Crystal & Symmetry & System & Method & Remark & Total spin magnetic moment of the cell [Bohr magnetons] & Maximum atom-resolved spin moment [Bohr magnetons] \\
\hline
marcasite-type RuP2 & Pnnm & Co substituting for Ru, 1 in 8 & r2SCAN+rVV10 & - & 1 & 0.776 \\
Hf3Ge3N8 & R3 & point defect C_N (next to 3 Hf), 6.25% C-doped & revTPSS & doubtful & 1 & 0.259 \\
Na2Be3S4 & P-6m2 & neutral point defect v_Na (12-fold site), 27-atom supercell & DFT-PBEsol & doubtful: the moment doesn't fit the electron count, so bands are partly filled on this k-mesh & 0.552 & 0.044 \\
K4CdP2 & R-3m & neutral K vacancy (10-fold site), 28-atom cell & PBE+D3(BJ) & - & 1 & 0.172 \\
GaAl5P6 & C222 & neutral point defect P_i, 24-atom supercell & PW91 & doubtful & 0.404 & 0.050 \\
GaAl5As6 & P3m1 & neutral point defect Ga_As (site 1 of 6), 48-atom supercell & DFT-PBEsol & doubtful & 0.222 & 0.034 \\
Ba2SrTi3O9 & P4mm & point defect Cl_O (site 6 of 6), 11.1% Cl-doped & hybrid DFT (HSE06) & doubtful & 0.998 & 0.452 \\
InAl4P3As2 & Cm & neutral point defect Al_As (site 1 of 2), 30-atom supercell & revPBE & doubtful: the moment doesn't fit the electron count, so bands are partly filled on this k-mesh & 0.667 & 0.070 \\
MgMnTe2 & P-4m2 & point defect Fe_Mn, substituted fraction x = 1/8 & DFT-PBE & - & 1 & 4.164 \\
Sr2NBr & R-3m & O substituting for N, 1 in 7 & PBEsol+D3(BJ) & doubtful & 0.000 & 0.000 \\
Sn3Si3Ge10 & Imm2 & point defect Mn_Sn (next to 2 Ge and 2 Si), substituted fraction x = 1/6 & AM05+U & doubtful: the moment doesn't fit the electron count, so bands are partly filled on this k-mesh & 3.669 & 4.274 \\
CsBe2BO3F2 & R32 & point defect Cl_O, substituted fraction x = 1/12 & r2SCAN+D3(BJ) & - & 1 & 0.141 \\
InAlPSb & Pmm2 & neutral point defect v_Al, 32-atom supercell & HSE06+D3(BJ) & - & 1 & 0.155 \\
Ge3Si & P63mc & As substituting for Ge (next to 1 Ge and 3 Si), under -1.6% of biaxial strain in the (0001) plane, 1 in 24 & hybrid DFT (HSE06) & doubtful & 0.499 & 0.014 \\
TiSiO4 & F-43m & point defect F_O, 25% F-doped & hybrid DFT (HSE06) & - & 1 & 0.657 \\
rutile TiO2 & - & neutral point defect v_Ti, 24-atom supercell & r2SCAN+rVV10 & - & 4 & 0.921 \\
Cd5Se2Te3 & Cm & point defect Sb_Te (site 1 of 3), substituted fraction x = 1/9 & DFT (LDA) & doubtful: the moment doesn't fit the electron count, so bands are partly filled on this k-mesh & 0.546 & 0.204 \\
MgGdGa & P-62m & Si substituting for Ga (next to 6 Gd and 3 Mg), 16.7% Si & DFT-PBEsol & - & 42.7 & 6.994 \\
Rb2PtC2 & P-3m1 & point defect B_C, substituted fraction x = 1/12 & DFT-PBE & doubtful & 0.999 & 0.262 \\
ScPb2TaO6 & Amm2 & point defect In_Pb, substituted fraction x = 1/6 & DFT (r2SCAN) & - & 1 & 0.145 \\
rutile SnO2 & - & point defect N_O, doped with 6.25% nitrogen and biaxially strained by +3% in the (001) plane & DFT-PBEsol & - & 1 & 0.763 \\
Nb2WVO8 & P2/m & point defect F_O (next to 1 Nb and 2 V), 6.25% F-doped & hybrid DFT (HSE06) & doubtful: the cells may differ in a second way, such as a distortion that only some of them made, so their differences needn't come from the stated change & 1.947 & 0.642 \\
Li4MoCrO8 & Amm2 & neutral point defect Cr_Li (site 2 of 3), 28-atom supercell & PBE+U & - & 5 & 3.102 \\
GaS & - & neutral Ga vacancy in a sheet, 36-atom cell & vdW-DF2 & - & 1 & 0.268 \\
TiSiN2O & Cc & point defect Cl_O, 25% Cl-doped & DFT-PBE & - & 1 & 0.402 \\
Al5P2As2Sb & Imm2 & point defect Sn_P (site 1 of 2), substituted fraction x = 1/6 & hybrid DFT (HSE06) & doubtful & 0.000 & 0.000 \\
AlBN2 & Cm & neutral point defect B_i, 32-atom supercell & DFT-PBE & - & 1 & 0.216 \\
pyrochlore Y2Mn2O7 & - & neutral point defect v_O (next to 4 Y), 44-atom supercell & DFT-PBEsol & doubtful: the moment doesn't fit the electron count, so bands are partly filled on this k-mesh & 25.78 & 2.581 \\
4H-SnS2 & - & point defect N_S (site 1 of 2), substituted fraction x = 1/16 & PBE+D3(BJ) & - & 1.002 & 0.525 \\
TaNbO5 & Pmc2_1 & point defect N_O (site 1 of 5), 10% N-doped & revTPSS & - & 1 & 0.541 \\
bixbyite In2O3 & Ia-3 & Mo substituting for In (site 2 of 2), 1 in 16 & DFT-PBEsol & doubtful: the moment doesn't fit the electron count, so bands are partly filled on this k-mesh & 2.041 & 1.771 \\
Mg3P2 & Pn-3m & point defect Se_P, 6.25% Se-doped & DFT (r2SCAN) & doubtful & 0.181 & 0.001 \\